Calculated properties

At the r2SCAN level, As₃In₄N (R3m) (-0.8% biaxial strain in the (0001) plane) shows a lowest zone-centre optic mode frequency (negative when imaginary) of 34.16 cm⁻¹. According to PET-OMat-S (machine-learned potential), intermetallic W₂Ta (Cmmm) has a lowest zone-centre optic mode frequency (negative when imaginary) of 116.2 cm⁻¹. At the HSE06+D3 level, Ga₃Hg₃I₃SeTe₂ (P31m) (remark: without LO-TO splitting) shows a highest Γ-point phonon frequency of 257 cm⁻¹. According to HSE06, AuGeSb (P3m1) (on the lattice of AuGeAs) has a calculated energy band gap of 0.00 eV. According to PET-OMAD-S+D3(BJ) (machine-learned potential), the indium gallium aluminum phosphide InGa₃Al₂P₆ (C222) has a lowest zone-centre optic mode frequency (negative when imaginary) of 72.14 cm⁻¹, an average lattice thermal conductivity at 300 K of 26.74 W/(m·K) and an orientation-averaged phonon thermal conductivity at 300 K for isotopically pure material of 27.10 W/(m·K). According to HSE06, intermetallic ZrRuAl₂ (F4̄3m) has a calculated Eg^dir of 0.638 eV. According to SevenNet-0 (machine-learned potential), intermetallic Ba₂Rh₂Ga (R3̄m) has a formation energy per atom of -0.60 eV atom⁻¹. At the HISS level, intermetallic Au₂In₃Ag (R3m) shows a DOS within ~0.2 eV of EF of 0.270 states/eV per atom. According to PBEsol, AsLi₂Se₄Tl (I4̄2m) has a V/N of 24.3 A^3/atom. At the HSE06 level, In₄P₃Sb (R3m) (on the lattice of In4P3As) shows a calculated Eg^dir of 0.180 eV. According to PBEsol, SnGe5 (P3m1) (at 1.5 GPa) (remark: without LO-TO splitting) has a highest Γ-point phonon frequency of 280 cm⁻¹. At the MACE-MPA-0+D3(BJ) (machine-learned potential) level, the indium gallium nitride In₂Ga₅N₇ (R3m) shows a formation energy per atom of -0.40 eV atom⁻¹. At the SevenNet-0 (machine-learned potential) level, the titanium aluminum indium nitride Ti₆Al₂InN₃ (C2/m) shows an isotropic shear modulus μ (Hill approximation) of 52.86 GPa, a VRH-averaged elastic modulus E of 141.4 GPa, a highest zone-center phonon frequency of the computed cell of 534.9 cm⁻¹, a formation energy referenced to the R3̄m phases of Ti₂InN and Ti₂AlN of -2.072 meV/atom, a polycrystalline Poisson's ratio ν (Hill average) of 0.337 and a speed of sound (longitudinal, polycrystalline) of 6.543 km/s. At the PBEsol+D3(BJ) level, As₂O₂S₃Sr₂ (C2/m) (remark: doubtful) shows a me* of 0.36 m₀. At the r2SCAN level, sodium indate (I4̄2d) (remark: doubtful: two programs disagree under PBEsol) shows a lattice parameter c of 8.310 angstrom. At the PBEsol level, Cd₃S₂Se (Immm) (at 0.5 GPa) (remark: without LO-TO splitting) shows a highest Γ-point phonon frequency of 239 cm⁻¹.